Simulation summary

- disordered RuO2 layer on Ru(0001), with 3.8 OH per nm² (a model of ruthenium's native oxide), reaction [C4H9S]* + Hf(NMe2)4 → NMe2* + [C4H9S]Hf(NMe2)3 (Hf(NMe2)4 = tetrakis(dimethylamido)hafnium) at a full inhibitor layer of butanethiol (bound by BuSH + OH* → C4H9S* + H2O; 3.8 per nm²), 1.57 nm² cell, gas at 10 Pa: transition-state theory on optB88-vdW//r2SCAN+rVV10 (remark: not checked against measurements; from a constrained structure, not a true saddle; its electronic state is in doubt; one patch of a glass that a learned potential made; the separated products may be too high; with estimated vibrations) log₁₀ of the net reaction rate per surface site (s⁻¹) at 150 °C, side reactions ignored -11.2, log₁₀ of the net reaction rate per surface site (s⁻¹) at 250 °C, side reactions ignored -10.0, log₁₀ of the net reaction rate per surface site (s⁻¹) at 350 °C, side reactions ignored -9.3
- clean tungsten (110) surface, reaction Ta(NtBu)(NMe2)3 → C10H26N4Ta* + H* (by C-H scission; Ta(NtBu)(NMe2)3 = (tert-butylimido)tris(dimethylamido)tantalum) at a full inhibitor layer of aniline (bound by aniline → C6H6N* + ½ H2; 2.7 per nm²), less one molecule per cell,, surface cell area 1.48 nm², p = 10 Pa: transition-state theory on optB88-vdW//r2SCAN+rVV10 (remark: not checked against measurements; assumes that the H is carried off; its electronic state is in doubt; with estimated vibrations) log₁₀ of the net reaction rate per surface site (s⁻¹) at 150 °C, side reactions ignored 1.2, log₁₀ of the net reaction rate per surface site (s⁻¹) at 250 °C, side reactions ignored -0.3, log₁₀ of the net reaction rate per surface site (s⁻¹) at 350 °C, side reactions ignored -1.3
- bare c-TaN(100) (distorted), reaction Mo(PhEt)2 → C16H19Mo* + H* (by C-H scission, on the surface's metal atoms; Mo(PhEt)2 = bis(ethylbenzene)molybdenum), surface cell area 1.54 nm², p = 10 Pa: transition-state theory on rev-vdW-DF2//r2SCAN+rVV10 (remark: this method missed its lab check on sticking probabilities; a higher saddle may lie on the way; a structure isn't fully relaxed; its electronic state is in doubt; the adsorbed molecule has a nearly broken bond; the ideal slab's distortion is peculiar to this cell) log₁₀ of the net reaction rate per surface site (s⁻¹) at 150 °C, side reactions ignored 4.2, log₁₀ of the net reaction rate per surface site (s⁻¹) at 250 °C, side reactions ignored 4.1, log₁₀ of the net reaction rate per surface site (s⁻¹) at 350 °C, side reactions ignored 4.0, log₁₀ of the net reaction rate per surface site (s⁻¹) at 450 °C, side reactions ignored 3.8
- a-Si3N4 with 4.3 F/nm² and 4.3 NH/nm², reaction Ru(dmbd)(CO)3 → Ru(dmbd)(CO)2* + CO (Ru(dmbd)(CO)3 = tricarbonyl(2,3-dimethylbutadiene)ruthenium), surface cell area 1.16 nm², p = 10 Pa: transition-state theory on rev-vdW-DF2//r2SCAN+rVV10 (remark: this method missed its lab check on sticking probabilities; a higher saddle may lie on the way; an unconfirmed saddle; an upper limit; its edge-sharing tetrahedra may be unusually reactive; one patch of a glass that a learned potential made; the slab has a lower form) log₁₀ of the net reaction rate per surface site (s⁻¹) at 150 °C, side reactions ignored -14.4, log₁₀ of the net reaction rate per surface site (s⁻¹) at 250 °C, side reactions ignored -11.7, log₁₀ of the net reaction rate per surface site (s⁻¹) at 350 °C, side reactions ignored -9.9, log₁₀ of the net reaction rate per surface site (s⁻¹) at 450 °C, side reactions ignored -8.6
- clean TiN(100), reaction Ru(tmm)(CO)3 → Ru(tmm)(CO)2* + CO* (Ru(tmm)(CO)3 = tricarbonyl(trimethylenemethane)ruthenium) at a full inhibitor layer of 1,3-diisopropylimidazol-2-ylidene (bound by IiPr → C9H15N2* + ½ H2; 1.7 per nm²), surface cell area 1.78 nm², p = 10 Pa: transition-state theory on rev-vdW-DF2//r2SCAN+rVV10 (remark: not checked against measurements; from a constrained structure, not a true saddle; its electronic state is in doubt; the product can fall back, so it assumes a further step that takes 1 s; with estimated vibrations) log₁₀ of the net reaction rate per surface site (s⁻¹) at 150 °C, side reactions ignored -15.3, log₁₀ of the net reaction rate per surface site (s⁻¹) at 250 °C, side reactions ignored -15.0, log₁₀ of the net reaction rate per surface site (s⁻¹) at 350 °C, side reactions ignored -14.7
- amorphous HfO2 with 6.7 OH per nm², reaction O-H* + HfCl4 → O-HfCl3* + HCl at a full inhibitor layer of trichloro(propyl)silane (bound by Si(nPr)Cl3 + H* → SiC3H7Cl2* + HCl; 2.5 per nm²), less one molecule per cell,, 1.19 nm² cell, gas at 10 Pa: transition-state theory on rev-vdW-DF2//r2SCAN+rVV10 (remark: not checked against measurements; one patch of a glass that a learned potential made; with estimated vibrations) log₁₀ of the net reaction rate per surface site (s⁻¹) at 150 °C, side reactions ignored 2.8, log₁₀ of the net reaction rate per surface site (s⁻¹) at 250 °C, side reactions ignored 4.0, log₁₀ of the net reaction rate per surface site (s⁻¹) at 350 °C, side reactions ignored 3.6
- pristine NiSi(010) in the Pnma setting, where b is the smallest lattice parameter, reaction HfCp(NMe2)3 → Hf(C5H5)(NMe2)2* + NMe2* (with further changes of bonds; HfCp(NMe2)3 = (cyclopentadienyl)tris(dimethylamido)hafnium), surface cell area 1.13 nm², p = 10 Pa: transition-state theory on optB88-vdW//r2SCAN+rVV10 (remark: r2SCAN+rVV10 missed its lab check on sticking probabilities; crowded by its periodic images; other bonds change too; the product can fall back, so it assumes a further step that takes 1 s; the slab has a lower form) log₁₀ of the net reaction rate per surface site (s⁻¹) at 150 °C, side reactions ignored -2.5, log₁₀ of the net reaction rate per surface site (s⁻¹) at 250 °C, side reactions ignored -3.6, log₁₀ of the net reaction rate per surface site (s⁻¹) at 350 °C, side reactions ignored -6.3, log₁₀ of the net reaction rate per surface site (s⁻¹) at 450 °C, side reactions ignored -8.2
- amorphous Al2O3 with 7.2×10¹⁴ OH/cm², reaction O-H* + InCp → O-In* + CpH (InCp = (cyclopentadienyl)indium) at a full inhibitor layer of aniline (bound by aniline + OH* → C6H6N* + H2O; 4.5 per nm²), less one molecule per cell,, surface cell area 1.11 nm², p = 10 Pa: transition-state theory on HSE06-D3(BJ)//r2SCAN+rVV10 (remark: not checked against measurements; one patch of a glass that a learned potential made; the slab has a lower form; with estimated vibrations) log₁₀ of the net reaction rate per surface site (s⁻¹) at 150 °C, side reactions ignored -5.7, log₁₀ of the net reaction rate per surface site (s⁻¹) at 250 °C, side reactions ignored -4.6, log₁₀ of the net reaction rate per surface site (s⁻¹) at 350 °C, side reactions ignored -3.8
- bare Cu(111), reaction [C4H9S]* + Ru(EtCp)(dmpd) → dmpd* + [C4H9S]Ru(EtCp) (Ru(EtCp)(dmpd) = (2,4-dimethylpentadienyl)(ethylcyclopentadienyl)ruthenium) at a full inhibitor layer of butanethiol (bound by BuSH → C4H9S* + ½ H2; 6.1 per nm²), less one molecule per cell,, 1.48 nm² cell, gas at 10 Pa: transition-state theory on rev-vdW-DF2//r2SCAN+rVV10 (remark: not checked against measurements; an inhibitor lifts off the surface, over an unknown barrier; from a constrained structure, not a true saddle; its electronic state is in doubt; the final products' energy is unknown; with estimated vibrations) log₁₀ of the net reaction rate per surface site (s⁻¹) at 150 °C, side reactions ignored -55.0, log₁₀ of the net reaction rate per surface site (s⁻¹) at 250 °C, side reactions ignored -44.7, log₁₀ of the net reaction rate per surface site (s⁻¹) at 350 °C, side reactions ignored -37.7
- hydroxylated monoclinic ZrO2(-111) with 4.5 bridging OH nm⁻², reaction O-H* + Zr(NMe2)4 → O-Zr(NMe2)3* + HNMe2 (Zr(NMe2)4 = tetrakis(dimethylamido)zirconium) at a full inhibitor layer of butanethiol (bound by BuSH + OH* → C4H9S* + H2O; 3.0 per nm²), surface cell area 1.33 nm², p = 10 Pa: transition-state theory on ωB97M-V//r2SCAN+rVV10 (remark: not checked against measurements; an unconfirmed saddle; other bonds change too; the true top may be higher; with estimated vibrations) log₁₀ of the net reaction rate per surface site (s⁻¹) at 150 °C, side reactions ignored 4.2, log₁₀ of the net reaction rate per surface site (s⁻¹) at 250 °C, side reactions ignored 3.0, log₁₀ of the net reaction rate per surface site (s⁻¹) at 350 °C, side reactions ignored 1.1
- wurtzite CoO(0001) with 5.7 bridging OH per nm² (a model of native cobalt oxide), reaction [C4H9S]* + MoO2Cl2 → Cl* + [C4H9S]MoO2Cl at a full inhibitor layer of butanethiol (bound by BuSH + OH* → C4H9S* + H2O; 5.7 per nm²), less one molecule per cell,, surface cell area 1.40 nm², p = 10 Pa: transition-state theory on rev-vdW-DF2//r2SCAN+rVV10 (remark: not checked against measurements; from a constrained structure, not a true saddle; its electronic state is in doubt; other bonds change too; the separated products may be too high; the top may be a constrained point on the way into the layer; this method nearly closes the oxide's gap; with estimated vibrations) log₁₀ of the net reaction rate per surface site (s⁻¹) at 250 °C, side reactions ignored -7.5, log₁₀ of the net reaction rate per surface site (s⁻¹) at 400 °C, side reactions ignored -5.9, log₁₀ of the net reaction rate per surface site (s⁻¹) at 550 °C, side reactions ignored -4.9
- germanium (100) surface, 2×1 dimer reconstruction, with one hydrogen atom on each dimer atom, reaction Ru(EtCp)2 → Ru(EtCp)* + EtCp* (with further changes of bonds; Ru(EtCp)2 = bis(ethylcyclopentadienyl)ruthenium), surface cell area 1.28 nm², p = 10 Pa: transition-state theory on r2SCAN+rVV10 (remark: this method missed its lab check on sticking probabilities; a lower path may exist; other bonds change too; with estimated vibrations) log₁₀ of the net reaction rate per surface site (s⁻¹) at 150 °C, side reactions ignored -30.5, log₁₀ of the net reaction rate per surface site (s⁻¹) at 250 °C, side reactions ignored -24.6, log₁₀ of the net reaction rate per surface site (s⁻¹) at 350 °C, side reactions ignored -20.6, log₁₀ of the net reaction rate per surface site (s⁻¹) at 450 °C, side reactions ignored -17.7